First-principles data

r2SCAN with half a core hole predicts that an O atom (neighbours Ga at 1.91 Å (which has 5 O), Zn at 1.98 Å (4 O), Zn at 2.06 Å (5 O), In at 2.08 Å (6 O); 3.38 Å from the defect) at an O vacancy (charge 0; the missing O was bonded to 2 In and 1 Zn; nearest metals In at 1.7 Å, Zn at 1.8 Å, In at 1.9 Å, In at 3.3 Å and Zn at 3.3 Å) in amorphous In-Ga-Zn-O (In:Ga:Zn = 3:1:1) (remark: such values missed their lab check; a learned potential made the glass; it may ionize in a larger cell; includes a lasting rearrangement of the glass) has an O K-edge absorption onset shift relative to the same atom without the defect of -0.09 eV and a defect-induced shift of the same atom's O K-edge absorption centroid of 0.24 eV.
CCSD(T)//ωB97X-D3(BJ) gives the gas-phase dissociative electron attachment e⁻ + WHF5 → WHF4⁻ + F (remark: not checked against measurements) a reaction threshold energy from thermochemistry at 0 K of 1.87 eV.
GGA-PBEsol gives the band of the Si-H stretch of SiH bonded to three Si (the lower in wavenumber of 2 such; 2 modes per cell) at the reacting site after the step Si-H* + Hf(NEtMe)4 → Si-Hf(NEtMe)3* + HNEtMe on H-passivated Si(111) surface with one H bonded to each top-layer Si (cell area 1.2 nm²) (remark: the product may have lower forms) a ⟨d⟩ of the stretching bonds of 1.512 Å.
LAK on r2SCAN geometries predicts that an H atom (neighbours Ga at 1.57 Å (which has 3 O), In at 2.10 Å (5 O); nearest O at 2.56 and 2.56 Å) at an O vacancy holding one H (charge 0; as H on metal; the missing O was bonded to 1 In and 2 Ga; nearest metals Ga at 1.8 Å, In at 2.1 Å, Ga at 2.7 Å, Ga at 3.5 Å and Ga at 3.6 Å) in amorphous In-Ga oxide (In:Ga = 1:5) (remark: not checked against measurements; a learned potential made the glass; it may ionize in a larger cell; this form is never the stable one in HSE06) has a ¹H isotropic hyperfine parameter a of 13.7 MHz, a smallest-magnitude principal value of the ¹H hyperfine tensor of 12.7 MHz, a ¹H HFCC (intermediate-magnitude principal component) of 12.9 MHz and a ¹H HFCC (largest-magnitude principal component) of 15.5 MHz.
HSE06 hybrid DFT gives wurtzite-structure Al0.75Sc0.25N with 8.33% of its cation sites occupied by Gd (zero pressure, one Al32Sc12Gd4N48 SQS, single-domain state) (remark: not checked against measurements) a stress-form piezoelectric constant (e33) of 2.32 C m⁻², a stress-form piezoelectric constant (e31) of -0.70 C m⁻², a stress-form piezoelectric constant (e15) of -0.31 C m⁻² and an effective piezoelectric stress coefficient e31,f of a clamped film of -2.01 C m⁻².
HSE06 on r2SCAN geometries gives an O atom (bonded to 2 In and 1 Ga; 1.93 Å from the defect) at interstitial H (charge -1; as a hydroxyl; nearest metals In at 2.6 Å, Zn at 2.6 Å, Ga at 2.7 Å, Ga at 2.8 Å and In at 3.0 Å) in glassy InGaZnO4 (remark: such values missed their lab check; a learned potential made the glass; metals trap two of the electrons, and in HSE06 such forms are almost never as stable as charge +1; includes a lasting rearrangement of the glass; the sign means little, as η is near 1) a ¹⁷O C_Q of 3.98 MHz.
PBEsol on HSE06 geometries predicts that C on O's site in monoclinic HfO2 [P21/c] (charge +1, spin 1/2, on the O site with 3 Hf at a mean 2.08 Å, about C1 symmetry, nucleus: O with 3 Hf at 2.04 to 2.10 Å, 2.76 Å from the atom with the most spin) (remark: the sign means little, as η is near 1) has a quadrupolar coupling constant χ of oxygen-17 of -0.66 MHz.
r2SCAN+rVV10 predicts that Ru-doped Cu(100) with 0.25 ML Ru substituted in the surface layer (remark: the slab's magnetism may be an artefact; the added element's arrangement is assumed) has a work function of 4.81 eV.
r2SCAN+rVV10 predicts that Mn single atom on pristine InSe monolayer, free-standing (as adsorbed) (remark: the spin state depends on the k-mesh) has a Mn magnetic moment (Hirshfeld) of 5.24 Bohr magnetons and a total magnetic moment of 5 Bohr magnetons.
r2SCAN + spin-orbit coupling + Boltzmann transport with a constant mean free path predicts that hexagonal Hf3Cu4Ge2 [P-62m] (at the r2SCAN equilibrium geometry) (remark: the same calculation in r2SCAN missed its lab check) has an ordinary low-field Hall coefficient R_H for B ∥ a at 295 K (negative for electrons) of -6.48 ×10⁻¹⁰ m³/C, a R_H (ordinary, B → 0, B ∥ c, T = 295 K, negative if electron-like) of 1.21 ×10⁻¹⁰ m³/C and a direction-averaged initial slope dρ_H/dB of the ordinary Hall resistivity at 295 K (negative if electron-like) of -3.92 ×10⁻¹⁰ m³/C.
scalar-relativistic r2SCAN predicts that the arsenic–barium neutral-atom pair in isolation (lowest electronic state found, head-on collision, vs. center-of-mass energy) (remark: not checked against measurements) has a distance of closest approach r_0 at E = 1 eV of 2.065 Å, a distance of closest approach r_0 at E = 3 eV of 1.961 Å, a distance of closest approach r_0 at E = 10 eV of 1.758 Å, a distance of closest approach r_0 at E = 30 eV of 1.506 Å, a distance of closest approach r_0 at E = 100 eV of 1.199 Å and a distance of closest approach r_0 at E = 300 eV of 0.924 Å.
rev-vdW-DF2//r2SCAN+rVV10 gives the reaction [C5H14NSi]* + Ti(NMe2)4 → NMe2* + [C5H14NSi]Ti(NMe2)3* (Ti(NMe2)4 = tetrakis(dimethylamido)titanium) at a full inhibitor layer of (dimethylamino)trimethylsilane (bound by SiMe3(NMe2) → SiC5H14N* + ½ H2; 1.9 per nm²) on clean ruthenium (0001) surface (1.57 nm² supercell) (remark: not checked against measurements; from a constrained structure, not a true saddle) a transition-state energy referenced to the reactants at infinite separation of 1.89 eV and an activation energy from the adsorbed state of 2.47 eV.
DFT-LDA predicts that wurtzite-structure Al0.67Sc0.33N with 33.3% of its cation sites occupied by Ga (zero stress, one Sc16Al16Ga16N48 SQS supercell, coherent switching path through the planar layered-hexagonal structure) (remark: the same calculation in r2SCAN+rVV10 missed its lab check; real films switch at far lower fields) has an intrinsic coercive field from the maximum slope of the switching path, forward of 13.8 MV/cm and an intrinsic coercive field from max. dE/dP along the path, backward switching of 14.1 MV/cm.
detailed balance with unit sticking on rev-vdW-DF2 predicts that atomic I adsorbate/W(110) system (remark: this method missed its lab check on binding energies) has a lg(k_des/s⁻¹) at T = 200 °C of -24.1, a lg(k_des/s⁻¹) at T = 300 °C of -17.5 and a lg(k_des/s⁻¹) at T = 400 °C of -12.8.
r2SCAN meta-GGA predicts that Ge-substituted Pca2₁ ZrO2, 6.25% of cation sites ((111)-oriented film at +1% epitaxial strain, biaxial, one Zr30Ge2O64 special quasirandom structure, uniform switching through the Pbcm phase, oxygen ions passing through the cation planes) (remark: the same calculation in r2SCAN+rVV10 missed its lab check; real films switch at far lower fields) has an intrinsic coercive field from the maximum slope of the switching path, forward of 16.8 MV/cm and an intrinsic coercive field from max. dE/dP along the path, backward switching of 18.5 MV/cm.
RPBE//r2SCAN+rVV10 gives the reaction Cl(g) → Cl(surface) on initially clean InP(110) after adsorption of 12.2 Cl atoms per nm² (1.47 nm² surface cell) (remark: r2SCAN+rVV10 missed its lab check on metals; a rebuilt layer, which a real surface needn't reach) a mean ΔE_rxn from zero up to this coverage of -2.53 eV.
ωB97X-D3(BJ) gives gaseous GeH2(OH)2⁻ (doublet, anion of: dihydroxygermane) (remark: the ion is at best metastable) an O-Ge-O bond angle of 153 °.
GGA-PBEsol gives N on O's site in monoclinic ZrO2 [P21/c] (threefold O site, charge -1) a distance between N and its nearest Zr neighbour of 2.00 Å, a radial force constant of the shortest N–Zr pair of 11.0 eV/Å², a 2nd shortest N-Zr interatomic distance around N of 2.02 Å, a k_stretch(N–Zr) for the 2nd closest Zr atom to N of 9.2 eV/Å², an interatomic distance r(N–Zr) to the 3rd closest Zr atom of 2.09 Å and a N–Zr stretching force constant for the 3rd nearest Zr atom of 6.2 eV/Å².
r2SCAN+rVV10//rev-vdW-DF2 gives the reaction NO* → N* + O* on Mo/N-terminated β-Mo2N(001) (remark: not checked against measurements) a surface reaction energy ΔE, each adsorbate in its own cell of -1.83 eV.
r2SCAN meta-GGA gives one additional F atom incorporated in an amorphous Ti42Si8N50 matrix (in one cell, at the highest saddle of the easiest endless path, with nearby atoms Si 1.71, Ti 2.23, Ti 2.40, Ti 2.42 Å away, without zero-point energy) (remark: not checked against measurements; for H in metallic glasses such barriers are mostly above the measured ones; a learned potential made the glass) a permeability activation energy E_Φ per atom referenced to F2(g) of -2.15 eV.
GGA-PBEsol predicts that Ce-substituted Pca2₁ Hf0.5Zr0.5O2, 3.12% of cation sites (fully relaxed, single Zr16Hf15CeO64 SQS) (remark: not checked against measurements) has a bulk modulus K (VRH) of 213 GPa and a Hill-averaged shear modulus of 106 GPa.
r2SCAN meta-GGA gives an In atom (bonded to 5 O; to 6 O without the defect; 2.47 Å from the defect) at an O vacancy holding one H (charge +1; as H on metal; the missing O was bonded to 4 In; nearest metals In at 2.0 Å, In at 2.3 Å, In at 2.5 Å, In at 2.7 Å and In at 3.6 Å) in amorphous In-Ga-Zn-O (In:Ga:Zn = 2:1:1) (remark: not checked against measurements; a learned potential made the glass; without the cell's charged background, about 0.2 eV higher per unit of positive charge; with the core hole its sign may differ) a ΔE_B(In 1s, initial state) with respect to the pristine-film In average of 0.77 eV and an initial-state In 1s core-level shift (CLS) from the same atom's binding energy in the pristine structure of 0.50 eV.
RPBE//r2SCAN+rVV10 gives the etch step *Al + *OH + HBr(g) → *Al-Br + H2O(g) (HBr turning OH into H2O) on hydroxylated α-Al2O3(1-102), with 4.1 terminal OH and 4.1 bridging OH per nm² (1.22 nm² surface cell) (remark: not checked against measurements) an E_rxn, isolated reactants to isolated products of 0.07 eV, an overall reaction energy at the most favorable site found, separated reactants to separated products of -0.28 eV and a reaction energy from the separated reactants to the adsorbed products, before desorption of -0.81 eV.
r2SCAN+rVV10 predicts that Zn/Ti co-substituted wurtzite Al0.75Sc0.25N with cation-site fractions of 8.33% Zn and 8.33% Ti (fully relaxed, single Al28Sc12Ti4Zn4N48 SQS) has a basal-plane static dielectric constant at fixed strain of 10.07 and an ε_∥(0) for E ∥ c at fixed strain of 14.07.
ωB97M-V//r2SCAN+rVV10 gives the etch step (*O)3Si(OH) + HF(g) → (*O)2SiF(OH) + *OH (HF breaking the Si-O back bond) on amorphous SiO2 surface with 4.1 OH nm⁻² (at one SiO₄ unit with initial-state Si–O distances of 1.59, 1.61, 1.64 and 1.65 Å, lateral cell area 1.45 nm²) (remark: not checked against measurements; one patch of a glass that a learned potential made; one site of one small amorphous model; the surface is metastable, as it has a lower form) an E_ads of the reactant prior to reaction (more negative = stronger binding) of -0.62 eV, a reaction energy with the separated reactants as the zero of energy of -0.15 eV and a reaction energy ΔE = E(product) − E(separated reactants), most favorable site found of -1.39 eV.
r2SCAN meta-GGA predicts that polar orthorhombic (Pca21) ZrO2 with Sb on 12.5% of the cation sites and compensating vacancies on 3.12% of the O sites (stress-free, one quasi-random Zr28Sb4O62 cell) (remark: not checked against measurements) has an average high-frequency dielectric constant ε_∞ of 5.19.
RPBE//r2SCAN+rVV10 gives the reaction N(g) → N(surface) on initially bare Mo(110), after adsorbing 14.3 N per nm² (0.84 nm² cell) (remark: r2SCAN+rVV10 missed its lab check; a rebuilt layer, which a real surface needn't reach) a mean ΔE_rxn from zero up to this coverage of -5.93 eV.
RPBE gives the Σ41 (338)[1-10] symmetric tilt grain boundary in bcc Nb (remark: the same calculation in r2SCAN missed its lab check; may depend on the cell's size) a grain-boundary energy, γ_GB of 0.913 J/m².
ωB97X-D3(BJ) gives gaseous SeHF⁺ (doublet, cation of: fluorohydridoselenium) a d(Se–H) of 1.487 Å, a d(Se–F) of 1.673 Å and an angle subtended at Se by F and H of 95 °.
r2SCAN with a full core hole gives an O atom (neighbours Ga at 1.81 Å (which has 3 O), Ga at 1.90 Å (4 O), Zn at 2.09 Å (4 O); 2.7 Å from the defect) at an O vacancy (charge +2; the missing O was bonded to 2 Ga and 1 Zn; nearest metals Ga at 2.3 Å, Zn at 2.7 Å, Ga at 3.2 Å, Ga at 3.4 Å and Zn at 3.5 Å) in amorphous In-Ga-Zn-O (In:Ga:Zn = 1:3:2) (spectrum broadened by 1 eV, photon energies calibrated using the experimental ZnO peak) (remark: such values missed their lab check; a learned potential made the glass) an oxygen K-edge photoabsorption onset (defined by σ reaching 0.25 Mb) of 531.46 eV, an E_centroid (O K-edge XAS, 528–548 eV) of 538.24 eV, an O K-edge XAS peak position (1st of 3 peaks) of 535.3 eV, an O K-edge absorption peak energy (2nd of 3 peaks) of 537.2 eV and an oxygen K-edge NEXAFS peak position (3rd peak out of 3) of 545.1 eV.
binary-encounter-Bethe (BEB) theory on Hartree-Fock orbitals with an ωB97M-V threshold gives gaseous SnH2(NCMe) (name: (acetonitrile)dihydridotin) (remark: not checked against measurements) a total electron-impact ionization cross section at 8 eV of 0.238 Å², a total electron-impact ionization cross section at 10 eV of 1.20 Å², a total electron-impact ionization cross section at 12 eV of 2.36 Å², a total electron-impact ionization cross section at 15 eV of 3.87 Å², a total electron-impact ionization cross section at 20 eV of 6.29 Å² and a total electron-impact ionization cross section at 30 eV of 9.49 Å².
ωB97M-V//ωB97X-D3(BJ) gives the gas-phase dissociation Ga(SMe)3⁻ → Ga(SMe)2⁻ + SMe (remark: not checked against measurements) a ΔE_diss(0 K) of 1.88 eV.